Mo₇Al intermetallic (space group Fm3̄m)
functional: EAM (force field)
bulk modulus: 125 GPa

K2ZrCl4Br2 (space group I4/m)
functional: DFT (PBEsol)
theoretical band gap: 3.23 eV

γ-selenium dioxide (space group Pmc2₁)
functional: r²SCAN+D3(BJ)
lattice constant a: 5.083 Å
lattice constant b: 4.494 Å
lattice constant c: 14.69 Å
density: 4.392 g/cm³
mean distance to the nearest neighbour: 1.691 Å
shortest distance from O to its first shell of neighbours: 1.631 Å
measured: SeO2 (selenolite, P42/mbc): density 4.162 g/cm³

Cu₂ZnZrSSe₃ (space group P1)
functional: DFT (PBEsol)
hole mass (harmonic mean over directions): 0.574 m_e

nickel telluride Ni₃Te₄ (space group R3̄m)
functional: HSE06 hybrid DFT
density of states within about 0.2 eV of the Fermi level: 0.524 states/eV per atom

strontium scandium sulfide SrScS₂ (space group R3̄m)
functional: HSE12s
theoretical band gap: 0.00 eV

Ti₂WAl₂ intermetallic (space group C2/m), (001) biaxial strain, ε = -2.4%
functional: HSE06 hybrid DFT
volume: 15.5 Å³ per atom

NbMoRuPt intermetallic (space group F4̄3m), using the NbMoRuNi cell parameters
functional: WC
density of states within about 0.2 eV of the Fermi level: 1.013 states/eV per atom
mean Fermi velocity: 3.585 10⁵ m/s